Computed values

Crystal & System & Theory & Remark & Vertical ionization energy from occupied level 5 (counted from the HOMO, degenerate levels as one) [eV] \\
\hline
gaseous GeHI & name: iodogermylene & G0W0@ωB97X-D3(BJ)//ωB97X-D3(BJ) & not checked against measurements & 21.3 \\